DFT results

Mn2Co4AlSn in C2/m, no. 12; DFT-PBEsol; volume: 12 Å³/atom
MgBe3Te4 in P-43m, no. 215; r2SCAN+rVV10; volume: 25 Å³/atom
Fe4PtNi in Pmmm, no. 47; DFT-PBEsol; volume: 12 Å³/atom
Ta5Mo4Pt in P4/mmm, no. 123; EAM (force field); volume: 17 Å³/atom
CaAlSi in I41md, no. 109; DFT (r2SCAN); volume: 22 Å³/atom
Cu2W2O7 in P-1, no. 2; DFT-PBEsol; volume: 12 Å³/atom
Al2Si2S3O3 in P1, no. 1; BEEF-vdW; volume: 15 Å³/atom
BaCuSn2 in Cmcm, no. 63; DFT (r2SCAN); volume: 27 Å³/atom
MgGa2GeN4 in Amm2; DFT (r2SCAN); volume: 12 Å³/atom
Sc4S4Se in P-1; DFT-PBEsol; volume: 19 Å³/atom
Nb6Si3S3TeSe2 in P31m, no. 157; rev-vdW-DF2; volume: 20 Å³/atom
VAl5 in P6322, no. 182; MACE-MPA-0 (machine-learned potential); volume: 15 Å³/atom
HfZrSi4C6 in Cm, no. 8; MACE-MPA-0 (machine-learned potential); volume: 12 Å³/atom
Y2Ga3Al3 in R-3m, no. 166; DFT (r2SCAN); volume: 19 Å³/atom
Sr4STe2Se in Cmmm, no. 65; DFT-PBEsol; volume: 32 Å³/atom
TiNb2As in I-4, no. 82; DFT (r2SCAN); volume: 17 Å³/atom